Calculated properties

Task: estimate the HSE06 result for ordered NaBr0.75Cl0.25 (Pm-3m) (remark: doubtful: it includes the strain energy of another functional's geometry).
Answer: energy of mixing from NaCl and NaBr in the Fm-3m structure 8.511 meV/atom